Calculations on GaAl4NAs4 (space group Cm) with GFN1-xTB (tight binding) yield a bulk modulus of 68 GPa. Calculations on the (11-20) surface plane of HfN3NbTi (space group P3m1) (9.3 Å thick layer) with r2SCAN meta-GGA yield a work function of 3.10 eV. Calculations on F4KMoNaO2 (space group P4/nmm) with r2SCAN meta-GGA yield a volume of 16.4 Å³ per atom. Calculations on the (110) surface plane of Heusler AlCo2Nb (space group Fm-3m) (8.3 Å thick layer) with DFT-LDA (remark: doubtful: it includes the strain energy of another functional's geometry) yield a surface energy of 2.28 J/m².